Calculated properties

- anatase TiO2 with 2 Al for Ti and 1 O vacancy in 8 formula units, lowest arrangement found, (001) film at 0% biaxial strain, space group P-1, the ideal anatase cell's axes a ≤ b, single domain at 0 K and fixed strain: PBEsol (remark: the same calculation in r2SCAN+rVV10 missed its lab check; the anatase cell is partly reconstructed) isotropic average of the static dielectric tensor 19.5, through-thickness static relative permittivity 19.2, εs along a 16.1, b-axis static k value 23.2, c-axis static dielectric constant 19.0
- polar orthorhombic (Pca21) HfO2 with Y on 12.5% of the cation sites and compensating vacancies on 3.12% of the O sites, (111) film at 0% biaxial strain, one quasi-random Hf28Y4O62 cell: r2SCAN+rVV10 (remark: not checked against measurements) mean strain-clamped static permittivity, electronic plus ionic 22.1, static dielectric constant perpendicular to the film plane at constant strain 21.5, mean electronic dielectric constant 4.58, ε11^S (static, a = long axis) 19.1, ε22(0), electronic plus ionic, at fixed strain 22.3, static relative permittivity εr along the polar c-axis at constant strain 24.9